Computed values

crystal; space group; case; experimental value; theory; result
CuAlGe₂As₄; I4̄; -; -; DFT-HSE06; magnetic moment 0.0 μ_B/atom
Y₂WO₆; P2₁2₁2₁; -; Y2WO6 (P21/m): density = 6630 kg/m³; DFT-r2SCAN; "crystallographic density D_x 6.50 g/cc; energy relative to the most stable decomposition products 16 meV atom⁻¹; cohesive energy 7.00 eV per atom"
CuGa₄; P4/mmm; -; -; r2SCAN+rVV10; "crystallographic density D_x 6.70 g/cc; energy relative to the most stable decomposition products 74 meV atom⁻¹; cohesive energy 3.24 eV per atom; DOS at the Fermi level 0.31 per eV per atom"
NaGaI3Br; P21/c; -; -; r2SCAN+rVV10; "crystallographic density D_x 4.16 g/cc; energy relative to the most stable decomposition products -1 meV atom⁻¹; cohesive energy 2.64 eV per atom"
BaAuBi; P63/mmc; -; -; DFT-HSE06; computed energy gap 0.0 eV
NdIrPt₂Be₂; Cccm; -; -; r2SCAN+rVV10; "ħω_p (largest principal component) 7.64 eV; difference between the maximum and minimum plasma frequencies 4.44 eV"
PdGe₂Se₂S₂; P2/m; -; -; r2SCAN+rVV10; formation energy from the elements -0.4 eV per atom
KNaSe; P4/nmm; element: K; -; a learned potential, harmonic, on a structure that the potential relaxed and DFT didn't; "lowest Γ-point optical phonon frequency from a machine-learned potential (negative if imaginary) 85 cm-1; highest Γ-point phonon frequency without LO-TO splitting (machine-learning potential) 217 cm-1; lowest vibrational wavenumber among modes that double the unit cell (machine-learned force field, negative when imaginary) 35 cm-1; most negative phonon frequency (MLIP, 0 if no imaginary modes) 0 cm-1; highest phonon frequency from a machine-learned interatomic potential 235 cm-1; average phonon frequency from a machine-learning interatomic potential 128 cm-1"
MgSc₂S₄ thiospinel; -; -; -; PBEsol, quasi-harmonic to first order; "direction-averaged linear CTE at 300 K from PBEsol 7.1 ppm/°C; average α_L (PBEsol, 300–1000 K) 8.0 ppm/°C; thermodynamic Gruneisen parameter γ_th from PBEsol at T = 300 K 0.90; isochoric thermal pressure coefficient at 300 K calculated with the PBEsol functional 1.57 MPa/K"
Ti2O3F; P4/mmm; -; -; r2SCAN+rVV10; magnetic moment 0.0 μ_B/atom
CdCl2-type NiI₂; -; -; band gap = 1.7 eV (charge-transfer gap); DFT-HSE06; computed energy gap 2.4 eV
Li2Ge3ON4; Cm; -; -; DFT-r2SCAN; magnetic moment 0.0 μ_B/atom
LaAl₂Ge₂; P3̄m1; element: Ge; -; PBEsol, harmonic; DFT-PBEsol per-axis ⟨u²⟩^(1/2) of Ge at T = 298 K 0.088 Å
BaSn3Sb4; Pm-3m; wavelength: 800, thickness: 10; -; PBEsol, from the optical spectrum; Drude plasma frequency 5.22 eV
SbOBr; P21; -; -; DFT-HSE06; computed min. direct gap 3.94 eV
parkerite-type Ni₃Bi₂Se₂; -; -; density = 9.21 g/cm³ (Bi2Ni3S2 type (parkerite), single crystal, X-ray density, X-ray diffraction); DFT-r2SCAN; "crystallographic density D_x 9.15 g/cc; energy relative to the most stable decomposition products -23 meV atom⁻¹; cohesive energy 3.60 eV per atom; DOS at the Fermi level 0.31 per eV per atom"